Formula  Case  Theory  Remark  Core-level Cr 2p3/2 binding-energy shift (relative to Cr bonded to 6 C in gaseous Cr(CO)6) [eV]
hydroxylated monoclinic HfO$_{2}$ ($\bar{1}$11) facet with 2.3 terminal OH and 2.3 μ-OH groups per nm²  Cr atom (in C5CrO5; bonded to 5 C, and to O of the surface) of the adsorbed product of the step Cr(CO)6 → Cr(CO)5* + CO, coverage 0.76 per nm²  PBEsol ΔSCF on r2SCAN+rVV10 geometries  not checked against measurements; the product may have lower forms; less sure for a transition metal in a compound  -1.38